Crystal, System, Theory, Remark, Enthalpy of mixing from the two-dimensional end members BiSb₃Te₆ and BiSb₃Se₆ of the same structure type [meV per atom]
BiSb₃Te₅Se, ultrathin sheet, PBEsol, -, 9.688
BiSb₃Te₃Se₃, ultrathin sheet, PBEsol+D3(BJ), doubtful: it includes the strain energy of another functional's geometry, -1.689